Simulation summary

EuBi2O4Br in P4/mmm / r²SCAN / calculated band gap 0.7 eV
CuRhSe2 (copper rhodium selenide) in R3m / r²SCAN / energy of formation -0.3 eV per atom
Zr2SbSe5I in C2/m, no spin / r²SCAN+rVV10 / volume 29 Å³ per atom
KCaRhH6 (potassium calcium rhodium hydride) in F-43m / HSE06 / calculated band gap 4.3 eV